Formula, Symmetry, Case, Method, Remark, Result
HfO2/SiO2 on Si(001), -, O atom (bonded to 2 Si at 1.66 to 1.67 Å with an angle of 166°; 5.5 Å from the defect's centre; 2.8 Å into the amorphous SiO2 from the Si/SiO2 interface at the channel's lower face) at an O vacancy (charge 0; 2.6 Å into the amorphous SiO2 from the SiO2/HfO2 interface nearest the channel's lower face) in a stack, r²SCAN ΔSCF on HSE06 geometries, atoms' shifts narrowly missed their lab check; one small model of the interface, "ΔBE of O 1s (reference: mean line inside the a-SiO2 on top of the channel, defect absent) 0.45 eV"
hexagonal La2O3, P-3m1, "Sc on La's site, charge 0, atom: O with 5 La at 2.51 to 2.75 Å and 1 Sc at 3.23 Å, 3.2 Å from the defect", PBEsol ΔSCF on r²SCAN geometries, such values missed their lab check, O 1s XPS chemical shift vs. the equivalent site in the defect-free crystal -0.17 eV; O 1s core-level binding energy shift relative to the average over O sites in the perfect crystal -0.43 eV
amorphous In-Ga-Zn oxide (In:Ga:Zn = 2:1:1), -, "O atom (neighbours Zn at 2.03 Å (which has 5 O), In at 2.08 Å (6 O), Zn at 2.08 Å (4 O), In at 2.10 Å (4 O); 3.17 Å from the defect) at an O vacancy holding one H (charge -1; as H on metal; the missing O was bonded to 1 In, 1 Ga and 1 Zn; nearest metals Ga at 1.5 Å, In at 1.9 Å, Zn at 2.4 Å, Ga at 3.4 Å and Ga at 3.6 Å)", r²SCAN ΔSCF, "not checked against measurements; a learned potential made the glass; it may ionize in a larger cell; metals trap two of the electrons, and in HSE06 such forms are almost never as stable as charge +1; without the cell's charged background, about 0.2 eV higher per unit of positive charge", O 1s core-level binding energy shift relative to the O average in the defect-free film 0.17 eV
amorphous InZnO_x (In/Zn = 1/3), -, "O atom (neighbours Zn at 1.93 Å (which has 4 O), Zn at 2.01 Å (5 O), In at 2.11 Å (6 O), Zn at 2.23 Å (4 O); 3.99 Å from the defect) at interstitial H (charge -1; as H on metal; nearest metals Zn at 1.5 Å, Zn at 1.8 Å, Zn at 2.1 Å, Zn at 2.7 Å and Zn at 3.1 Å)", r²SCAN ΔSCF, "not checked against measurements; a learned potential made the glass; usually not the lowest form at this charge; without the cell's charged background, about 0.2 eV higher per unit of positive charge", O 1s core-level binding energy shift relative to the O average in the defect-free film -0.24 eV
wurtzite BeO, P63mc, "B on Be's site next to a vacancy of Be, charge -1, atom: O with 1 B at 1.42 Å and 2 Be at 1.62 Å, 1.4 Å from the defect", HSE06 ΔSCF on r²SCAN geometries, such values missed their lab check, O 1s core-electron binding energy shift (ΔCEBE) relative to the pristine lattice -0.70 eV
amorphous HfO2 on amorphous InGaZnO4, -, "O atom (bonded to 2 Ga at 1.86 to 1.91 Å, 1 Zn at 1.93 Å and 1 In at 2.27 Å; 4.5 Å from the defect's centre; 4.8 Å into the amorphous InGaZnO4 from the interface) at an O vacancy with added 2 H (charge +2; 5.1 Å into the amorphous InGaZnO4 from the interface) in a stack", HSE06 ΔSCF, atoms' shifts narrowly missed their lab check; one small model of the interface; includes a wider rearrangement of the stack; the passivant doesn't stay bonded at the defect, ΔEB(O 1s) referenced to the average line position inside the a-InGaZnO4 layer without the defect 0.48 eV
bare (111)-oriented platinum surface, -, "O atom (bonded to 3 Pt of the surface) of adsorbed atomic O, 0.94 nm⁻² coverage", r²SCAN ΔSCF on r²SCAN+rVV10 geometries, not checked against measurements, "work-function-corrected O 1s binding energy shift vs. O with 2 bonded H neighbours in H2O vapour (Φ of the adsorbate-free surface added) -4.21 eV; initial-state O 1s binding energy shift (vs. O bound to 2 H in gaseous H2O, work function of the adsorbate-free surface added) 2.65 eV; final-state (FS) term of the O 1s CLS (ref. O bound to 2 H in H2O gas, adsorbate-free surface WF added) -6.86 eV"
amorphous In-Ga-Zn oxide (In:Ga:Zn = 2:1:3), -, "O atom (of a hydroxyl; neighbours Zn at 1.94 Å (which has 5 O), Zn at 1.97 Å (5 O); H at 0.966 Å; 0.97 Å from the defect) at interstitial H (charge -1; as a hydroxyl; nearest metals Zn at 2.3 Å, Zn at 2.4 Å, Ga at 2.7 Å, Zn at 2.9 Å and Ga at 3.0 Å)", r²SCAN ΔSCF, "a learned potential made the glass; it may ionize in a larger cell; metals trap two of the electrons, and in HSE06 such forms are almost never as stable as charge +1; without the cell's charged background, about 0.2 eV higher per unit of positive charge", O 1s core-level binding energy shift relative to the O average in the defect-free film 0.63 eV
all-amorphous ZrO2-on-Al2O3 stack, -, O atom (bonded to 4 Zr at 2.18 to 2.44 Å; 4.6 Å from the defect's centre; 5.4 Å into the amorphous ZrO2 from the other interface) at an O vacancy (charge +1; spin moment 1 μB; 5.6 Å into the amorphous ZrO2 from the interface) in a stack, r²SCAN ΔSCF on HSE06 geometries, atoms' shifts narrowly missed their lab check; one small model of the interface; the mean of any spin-split line; includes a wider rearrangement of the stack, ΔEB(O 1s) referenced to the average line position inside the a-ZrO2 layer without the defect 0.00 eV
amorphous In-Zn oxide (In:Zn = 1:2), -, "O atom (neighbours Zn at 1.89 Å (which has 3 O), Zn at 1.96 Å (4 O), Zn at 2.00 Å (4 O), Zn at 2.05 Å (4 O); 3.11 Å from the defect) at an O vacancy (charge 0; the missing O was bonded to 2 In and 2 Zn; nearest metals In at 1.5 Å, Zn at 1.9 Å, Zn at 2.4 Å, In at 2.5 Å and Zn at 2.9 Å)", LAK ΔSCF on r²SCAN geometries, not checked against measurements; a learned potential made the glass; includes a lasting rearrangement of the glass, O 1s core-level binding energy shift relative to the O average in the defect-free film 0.10 eV
amorphous In-Zn oxide (In:Zn = 2:1), -, "O atom (neighbours Zn at 1.92 Å (which has 3 O), In at 2.06 Å (6 O), In at 2.09 Å (4 O); 2.63 Å from the defect) at an O vacancy (charge +2; the missing O was bonded to 3 In; nearest metals In at 2.4 Å, In at 2.5 Å, Zn at 2.8 Å, In at 3.2 Å and In at 3.4 Å)", r²SCAN ΔSCF, "not checked against measurements; a learned potential made the glass; without the cell's charged background, about 0.2 eV higher per unit of positive charge", O 1s core-level binding energy shift relative to the O average in the defect-free film 0.42 eV
OH-terminated α-cristobalite SiO2(101) bearing 4.9 single Si–OH groups per square nanometer, -, "O atom (in BrHOSb; bonded to H and Sb; accepting an H bond from O, donating an H bond to O) of the adsorbed product of the step O-SbBr2* + H2O → O-SbBr(OH)* + HBr (earlier: SbBr3 binds at O-H and loses Br as HBr), 0.61 nm⁻² coverage", PBEsol ΔSCF on r²SCAN+rVV10 geometries, "not checked against measurements; the product may have lower forms; less sure, as electrons probably drifted into a level that the hole pulls down", XPS chemical shift of O 1s vs. O bonded to 2 H in H2O(g) -2.05 eV
HfO2/SiO2 on strained Si0.75Ge0.25(001) lattice-matched in plane to Si, -, "O atom (bonded to 2 Si at 1.61 to 1.62 Å with an angle of 152°; 3.0 Å from the defect's centre; 2.4 Å into the amorphous SiO2 from the Si0.75Ge0.25/SiO2 interface at the channel's upper face) at a Si dangling bond (backed by one Ge, one O and one Si) with added S (charge -1; 0.2 Å into the Si0.75Ge0.25 from the Si0.75Ge0.25/SiO2 interface at the channel's upper face) in a stack", HSE06 ΔSCF, atoms' shifts narrowly missed their lab check; one small model of the interface; the alloy is an ordered stand-in, "ΔBE of O 1s (reference: mean line inside the a-SiO2 on top of the channel, defect absent) -0.59 eV"
"amorphous mixed oxide of indium, gallium and zinc in the atomic proportions 1:4:1", -, "O atom (neighbours Ga at 1.80 Å (which has 4 O), Ga at 1.85 Å (4 O), In at 2.31 Å (6 O)), quenched structure 6, no defects", HSE06 ΔSCF on r²SCAN geometries, not checked against measurements; a learned potential made the glass, O 1s core-level binding energy shift relative to the O average in the defect-free film -0.08 eV
clean silicon (111) surface with its 2×2 adatom–rest-atom reconstruction, -, "O atom (in C2H4O2; bonded to H and C) of reacted acetic acid (inserted into a surface Si-Si bond), 0.65 nm⁻² coverage", HSE06 ΔSCF on r²SCAN+rVV10 geometries, not checked against measurements; the real surface's full reconstruction is left out; other products may be lower, O 1s CLS vs. gaseous AcOH (O site bonded to H and C) -3.57 eV
amorphous In-Zn oxide (In:Zn = 1:1), -, "O atom (neighbours Zn at 2.04 Å (which has 5 O), In at 2.11 Å (6 O), In at 2.18 Å (3 O), In at 2.23 Å (6 O); 3.4 Å from the defect) at an O vacancy (charge 0; the missing O was bonded to 2 In and 2 Zn; nearest metals In at 1.4 Å, Zn at 1.7 Å, In at 2.6 Å, Zn at 2.7 Å and Zn at 3.0 Å)", LAK ΔSCF on r²SCAN geometries, not checked against measurements; a learned potential made the glass; it may ionize in a larger cell, O 1s core-level binding energy shift relative to the O average in the defect-free film -0.03 eV
amorphous GaZnO_x (Ga/Zn = 2/1), -, "O atom (neighbours Ga at 1.84 Å (which has 4 O), Ga at 1.86 Å (4 O), Ga at 1.89 Å (5 O)), quenched structure 3, no defects", LAK ΔSCF on r²SCAN geometries, not checked against measurements; a learned potential made the glass, O 1s core-level binding energy shift relative to the O average in the defect-free film 0.43 eV
amorphous InZnO_x (In/Zn = 1/5), -, "O atom (neighbours Zn at 1.97 Å (which has 4 O), In at 2.06 Å (4 O), In at 2.10 Å (5 O); 2.43 Å from the defect) at an O vacancy holding one H (charge +1; as H on metal; the missing O was bonded to 2 In and 2 Zn; nearest metals Zn at 1.9 Å, In at 2.2 Å, In at 2.4 Å, Zn at 2.7 Å and Zn at 3.6 Å)", r²SCAN ΔSCF, "not checked against measurements; a learned potential made the glass; without the cell's charged background, about 0.2 eV higher per unit of positive charge", O 1s core-level binding energy shift relative to the O average in the defect-free film 0.21 eV
GaP, -, "substitutional O impurity at the P site complexed with a substitutional Zn impurity at the Ga site, charge 0, atom: O with 3 Ga at 2.01 Å, part of the defect", r²SCAN ΔSCF, such values missed their lab check; one k-point can split like atoms by about 0.3 eV, O 1s binding energy minus that of oxygen substituting for phosphorus in charge state +1 -0.25 eV; O 1s initial-state CLS vs. O_P (q = +1) -0.33 eV; final-state contribution to the O 1s core-level shift relative to O on the P site in charge state +1 0.08 eV
clean Ge(100)-p(2×2) with buckled dimers, -, "O atom (in C4H10AlO; bonded to C and Al, and to Ge of the surface) of the adsorbed product of the step AlMe2(OiPr) → AlMe(OiPr)* + Me*, 0.78 nm⁻² coverage", HSE06 ΔSCF on r²SCAN+rVV10 geometries, not checked against measurements; the product may have lower forms, ΔBE(O 1s) vs. O bonded to C and Al in AlMe2(OiPr)(g) 0.34 eV
m-HfO2(001) on a-SiO2, -, O atom (bonded to 1 Si at 1.58 Å and 1 Hf at 2.01 Å with an angle of 117°; 3.4 Å from the defect's centre; 0.3 Å into the amorphous SiO2 from the interface) at an O vacancy with 2 Al in place of 2 Hf beside it (charge +2; 1.2 Å into the monoclinic HfO2 from the interface) in a stack, r²SCAN ΔSCF on HSE06 geometries, atoms' shifts narrowly missed their lab check; one small model of the interface; atoms move off their sites; includes this model's interface dipole, O 1s BE shift vs. the mean BE inside defect-free m-HfO2 0.60 eV
amorphous InGaO_x (In/Ga = 1/1), -, "O atom (neighbours Ga at 1.82 Å (which has 5 O), In at 2.19 Å (5 O), In at 2.23 Å (6 O), In at 2.58 Å (7 O); 2.36 Å from the defect) at an O vacancy with one H 2.4 Å away (charge -1; as H on metal; the missing O was bonded to 1 In and 2 Ga; the metals nearest to the vacant site are Ga at 1.3 Å, In at 1.9 Å, Ga at 2.2 Å, Ga at 3.6 Å and In at 3.6 Å)", HSE06 ΔSCF on r²SCAN geometries, "not checked against measurements; a learned potential made the glass; metals trap two of the electrons, and in HSE06 such forms are almost never as stable as charge +1; without the cell's charged background, about 0.2 eV higher per unit of positive charge", O 1s core-level binding energy shift relative to the O average in the defect-free film -0.75 eV
HfO2 on Ge(001), -, O atom (bonded to 2 Hf at 1.95 to 2.01 Å with an angle of 166°; 3.6 Å from the defect's centre; 2.5 Å into the amorphous HfO2 from the interface) at a Ge dangling bond (backed by two Ge and one O) with added Cl (charge 0; 0.1 Å into the amorphous HfO2 from the interface) in a stack, r²SCAN ΔSCF on HSE06 geometries, atoms' shifts narrowly missed their lab check; one small model of the interface, ΔEB(O 1s) referenced to the average line position inside the a-HfO2 layer without the defect -1.12 eV
amorphous GaZnO_x (Ga/Zn = 1/1), -, "O atom (neighbours Ga at 1.86 Å (which has 4 O), Ga at 1.88 Å (4 O), Zn at 2.04 Å (4 O); 3.5 Å from the defect) at an O vacancy (charge 0; the missing O was bonded to 2 Ga and 1 Zn; nearest metals Ga at 1.2 Å, Ga at 1.7 Å, Zn at 2.7 Å, Ga at 3.1 Å and Zn at 3.3 Å)", r²SCAN ΔSCF, not checked against measurements; a learned potential made the glass, O 1s core-level binding energy shift relative to the O average in the defect-free film 0.27 eV
Al2SiO5 on GaN(0001), -, O atom (bonded to 1 Si at 1.66 Å and 1 Al at 1.70 Å with an angle of 148°; 3.3 Å from the defect's centre; 1.2 Å into the amorphous Al2SiO5 from the interface at the N face (000-1) of GaN) at an N dangling bond (backed by three Ga) with O in place of the N (charge 0; 1.2 Å into the GaN from the interface at the N face (000-1) of GaN) in a stack, HSE06 ΔSCF, atoms' shifts narrowly missed their lab check; one small model of the interface, ΔEB(O 1s) referenced to the average line position inside the a-Al2SiO5 layer without the defect -0.89 eV
amorphous InGaO_x (In/Ga = 1/5), -, "random atom, pristine", HSE06 ΔSCF on r²SCAN geometries, not checked against measurements; a learned potential made the glass, "avg. ΔBE(O 1s) (64 sites, vs. mean O BE of the defect-free film) -0.02 eV; O 1s core-level shift (CLS) from the mean O 1s BE of the defect-free film, minimum across 64 sites -0.88 eV; ΔBE(O 1s) relative to the O mean in the defect-free film (max of 64 sites) 0.98 eV; 1σ scatter in ΔEB(O 1s) over 64 sites 0.38 eV; O 1s ⟨ΔEb⟩ over the 37 sites with bonds to 3 Ga (zero at the mean O binding energy of the film without defects) 0.07 eV; O 1s core-level binding energy shift relative to the O average in the defect-free film, averaged over the 21 sites bonded to 1 In and 2 Ga -0.13 eV"
amorphous Al2O3 on (-201) β-Ga2O3, -, O atom (bonded to 3 Al at 1.78 to 1.93 Å; 2.3 Å from the defect's centre; 4.3 Å into the amorphous Al2O3 from the interface) at an O vacancy (charge 0; 2.6 Å into the amorphous Al2O3 from the interface) in a stack, r²SCAN ΔSCF on HSE06 geometries, atoms' shifts narrowly missed their lab check; one small model of the interface; the glass has partly ordered; includes this model's interface dipole, total O 1s core-level shift referenced to the mean line of defect-free β-Ga2O3 -0.53 eV
amorphous Al2O3 on amorphous In3GaZn2O8, -, O atom (bonded to 1 H at 1.00 Å and 3 In at 2.23 to 2.33 Å; bonded to the added H; 5.8 Å into the amorphous In3GaZn2O8 from the interface) at an O vacancy with added 2 H (charge +4; 6.8 Å into the amorphous In3GaZn2O8 from the interface) in a stack, HSE06 ΔSCF, atoms' shifts narrowly missed their lab check; one small model of the interface; includes a wider rearrangement of the stack; an unsure alignment; the passivant doesn't stay bonded at the defect; the defect has rebonded away from its first site, ΔEB(O 1s) referenced to the average line position inside the a-In3GaZn2O8 layer without the defect 1.73 eV
"amorphous mixed oxide of indium, gallium and zinc in the atomic proportions 2:3:1", -, "O atom (neighbours Ga at 1.78 Å (which has 4 O), In at 2.05 Å (5 O), In at 2.18 Å (6 O)), quenched structure 5, no defects", r²SCAN ΔSCF, not checked against measurements; a learned potential made the glass, O 1s core-level binding energy shift relative to the O average in the defect-free film -0.14 eV
amorphous InGaO_x (In/Ga = 2/1), -, "O atom (neighbours Ga at 1.94 Å (which has 5 O), In at 2.13 Å (6 O), In at 2.23 Å (6 O), In at 2.27 Å (6 O)), quenched structure 3, no defects", LAK ΔSCF on r²SCAN geometries, not checked against measurements; a learned potential made the glass, O 1s core-level binding energy shift relative to the O average in the defect-free film 0.30 eV
amorphous InGaO_x (In/Ga = 1/2), -, "O atom (neighbours Ga at 1.78 Å (which has 4 O), In at 2.14 Å (4 O), In at 2.16 Å (6 O); 2.72 Å from the defect) at an O vacancy holding one H (charge -1; as H on metal; the missing O was bonded to 3 Ga; nearest metals Ga at 1.6 Å, In at 2.2 Å, Ga at 2.3 Å, Ga at 2.9 Å and Ga at 3.4 Å)", LAK ΔSCF on r²SCAN geometries, "not checked against measurements; a learned potential made the glass; metals trap two of the electrons, and in HSE06 such forms are almost never as stable as charge +1; without the cell's charged background, about 0.2 eV higher per unit of positive charge", O 1s core-level binding energy shift relative to the O average in the defect-free film -0.96 eV
Hf0.5Zr0.5O2/SiO2/Si(001), -, O atom (bonded to 3 Zr at 2.04 to 2.48 Å and 1 Hf at 2.07 Å; 0.2 Å from the defect's centre; 2.7 Å into the amorphous Hf0.5Zr0.5O2 from the SiO2/Hf0.5Zr0.5O2 interface nearest the channel's lower face) at an O vacancy (charge +2; 2.8 Å into the amorphous Hf0.5Zr0.5O2 from the SiO2/Hf0.5Zr0.5O2 interface nearest the channel's lower face) in a stack, HSE06 ΔSCF, atoms' shifts narrowly missed their lab check; one small model of the interface; atoms move off their sites; the defect has rebonded away from its first site; a final state kept from drawing electrons into an empty level; includes this model's interface dipole, "ΔBE of O 1s (reference: mean line inside the a-SiO2 on top of the channel, defect absent) -0.53 eV"